Within LAK on r2SCAN geometries, an O atom (bonded to 2 Ga and 1 Zn at 1.82 to 1.92 Å) in amorphous form of InGaZnO4 (sample 8, generated by quenching, no defect introduced) (remark: such values missed their lab check; a learned potential made the glass) is found to have a ¹⁷O C_Q of 4.52 MHz.
Within r2SCAN on r2SCAN+rVV10 geometries, reacted NH (turned into NH2 (with H from the slab, on O)) on amorphous SiO2 with 4.1 OH per nm² (coverage 0.69 per nm²) (remark: one small patch, and a learned potential made the glass; the surface is metastable, as it has a lower form; other products may be lower) is found to have an adsorption-induced vacuum level shift ΔE_vac (relative to the surface without adsorbate) of -0.03 eV.